According to r²SCAN, GaInPd2ScLa [No. 13] (2/2 superlattice) has a D(E) averaged from about 0.4 eV below to about 0.4 eV above E_F of 0.640 states/eV per atom.

At the HSE06 level, CuIrTi4 [No. 123] shows a D(E) averaged from about 0.4 eV below to about 0.4 eV above E_F of 0.413 states/eV per atom.

According to TASK, Lu2NbVCo8 [P-4m2] (1 + 1 superlattice) has a D(E) averaged from about 0.4 eV below to about 0.4 eV above E_F of 1.138 states/eV per atom, a DOS spin polarization near E_F of -23.77 % and a maximum spin magnetic moment on a single atom of 2.220 Bohr magnetons.

At the LDA level, CoCuF4 [Cmmm] (1 + 1 superlattice) (remark: doubtful: the run may have ended in a false, metastable or unconverged electronic or spin state) shows a D(E) averaged from about 0.4 eV below to about 0.4 eV above E_F of 1.000 states/eV per atom, a DOS spin polarization near E_F of -45.17 % and a maximum spin magnetic moment on a single atom of 2.664 Bohr magnetons.

At the TM level, Heusler FeCo2Ge [Fm-3m] shows a D(E) averaged from about 0.4 eV below to about 0.4 eV above E_F of 0.820 states/eV per atom, a DOS spin polarization near E_F of -58.68 % and a maximum spin magnetic moment on a single atom of 2.949 Bohr magnetons.

At the HSE06 level, Pt2AuZn [P4/mmm] shows a D(E) averaged from about 0.4 eV below to about 0.4 eV above E_F of 0.494 states/eV per atom, a modulus of rigidity (Hill average) of 56.66 GPa, a VRH-averaged elastic modulus E of 154.9 GPa, an elastic stiffness coefficient c11 of 236.7 GPa, an elastic stiffness coefficient c12 of 174.0 GPa and an elastic stiffness coefficient c13 of 169.6 GPa.

According to N12, Hf2Zr2C2SeS [P3m1] (2 + 2 superlattice) has a D(E) averaged from about 0.4 eV below to about 0.4 eV above E_F of 0.193 states/eV per atom.

At the HISS level, Co4ZrMg [No. 216] (remark: doubtful: the run may have ended in a false, metastable or unconverged electronic or spin state) shows a D(E) averaged from about 0.4 eV below to about 0.4 eV above E_F of 0.486 states/eV per atom, a DOS spin polarization near E_F of -42.96 % and a maximum spin magnetic moment on a single atom of 1.455 Bohr magnetons.